Compound; Space group; System; Method; Result
ordered Sn₀.₅Si₀.₅O₂; P2₁; -1.6% biaxial strain in the (100) plane; DFT-PBE; "energy relative to the unstrained cell 1.409 meV/atom; mean in-plane stress, positive in tension -0.558 GPa"
rock-salt NaCl; Fm-3m; +3% uniaxial strain along [111]; PET-OMat-S (machine-learned potential); "energy relative to the unstrained cell 2.093 meV/atom; uniaxial stress, positive in tension 0.960 GPa"
ordered Ge₂.₅Si₀.₅N₄; R3̄m; -2% biaxial strain in the (10-10) plane; DFT-PBEsol; "energy relative to the unstrained cell 14.56 meV/atom; mean in-plane stress, positive in tension -12.17 GPa"
Al2GeSiO7; Cm; +1% biaxial strain in the (001) plane, other dimensions held; SevenNet-0 (machine-learned potential); "energy relative to the unstrained cell 2.145 meV/atom; mean in-plane stress, positive in tension 3.105 GPa"